Calculated properties

Crystal, System, Method, Remark, Result
clean (101̄0) surface of GaN strained in-plane by −3.0%, "neutral Si atom on Ga's site, 1.24 nm² cell", r²SCAN+rVV10, "includes a rearrangement of the surface; the reference has a trapped carrier, so it depends on that one's depth", average bond length between a Si atom in the sixth atomic layer and its host neighbors 1.76 angstrom
unsupported 8-cation-layer HfO₂ (112) slab cleaved from the tetragonal P42/nmc phase, "indexed on a 3.6 × 3.6 × 5.2 Å cell, with 1 HCl taken up on each face per 36 Å² cell", r²SCAN+rVV10, not checked against measurements; it may have no barrier to the lower form; only metastable, mean metal–ligand bond distance ⟨d⟩ in metal layer 1 numbered from the surface and averaged over the two faces 2.114 angstrom; mean metal–ligand bond distance ⟨d⟩ in metal layer 2 numbered from the surface and averaged over the two faces 2.099 angstrom; mean metal–ligand bond distance ⟨d⟩ in metal layer 3 numbered from the surface and averaged over the two faces 2.164 angstrom; mean metal–ligand bond distance ⟨d⟩ in metal layer 4 numbered from the surface and averaged over the two faces 2.130 angstrom
amorphous indium gallium zinc oxide with an atomic ratio of In:Ga:Zn = 1:1:2, "O atom (neighbours Zn at 1.94 Å (which has 4 O), Ga at 1.98 Å (4 O), In at 2.24 Å (5 O), In at 2.32 Å (6 O); 2.32 Å from the defect) at an O vacancy (charge +2; the missing O was bonded to 2 Ga and 1 Zn; nearest metals Ga at 2.1 Å, Zn at 2.4 Å, Zn at 3.1 Å, Ga at 3.2 Å and Zn at 3.5 Å)", HSE06 ΔSCF on r²SCAN geometries, "not checked against measurements; a learned potential made the glass; without the cell's charged background, about 0.2 eV higher per unit of positive charge", oxygen 1s core-level binding energy minus its mean value in the film without defects 0.89 eV
gaseous AsHF2⁻, "doublet, anion of: difluoroarsine", ωB97X-D3(BJ), -, internuclear separation R(As–H) 1.525 angstrom; distance from central As to ligand F 1.960 angstrom; angle subtended at As by two F atoms 168 deg; θ(F–As–H) 84 deg
AlAs, "Niᵢ, neutral", HSE, "rough, as an atom is too loosely held to be harmonic", Ni–As bond-stretching force constant (3 nearest As neighbours) 3.7 eV/Å²; Ni–Al bond-stretching force constant (3 nearest Al neighbours) 2.2 eV/Å²
amorphous SiO₂ with a surface Si-CH₃ density of 4.1 nm⁻², "etch step (*O)3Si(CH3) + H2O(g) → (*O)2Si(CH3)(OH) + *OH (H2O breaking the Si-O back bond), at the Si that starts bonded to O at 1.61, O at 1.64, O at 1.66 and C at 1.84 Å, whose 1.66 Å bond breaks, 1.45 nm² cell", RPBE//r²SCAN+rVV10, r2SCAN+rVV10 missed its lab check on barriers; may include the release of crowding strain; one patch of a glass that a learned potential made; one site of one small amorphous model, intrinsic activation barrier (referenced to the adsorbed reactants) 1.60 eV; transition state energy ETS referenced to the free reactants 1.50 eV; energy barrier for the reverse reaction 2.56 eV
"Cl atom transfer from adsorbed AlH₃Cl to the Al-terminated Al₃Ta(110) surface, leaving AlH₃*", -, r²SCAN+rVV10//rev-vdW-DF2, this method puts whole depositions too far uphill, "reaction energy relative to isolated adsorbed species, without coadsorbate interactions -0.01 eV"
a single Mo adatom on one layer of pseudomorphic Co on Cu(111), -, GGA-PBEsol, not checked against measurements; the added element's arrangement is assumed, minimum activation energy for surface diffusion by hopping 0.362 eV